First-principles data

When the SiIOH_ads → SiOH_ads + I_ads step on the Ru/Si-terminated surface of CsCl-type RuSi(110) is calculated with harmonic transition-state theory on RPBE//rev-vdW-DF2, the log10 of the rate constant of the forward reaction in s⁻¹ at 200 °C is 10.9, the log10 of the rate constant of the forward reaction in s⁻¹ at 300 °C is 11.2, the log10 of the rate constant of the forward reaction in s⁻¹ at 400 °C is 11.4 and the lg(k_rev/s⁻¹) at 300 °C, site-normalised, unit coverages is 8.7.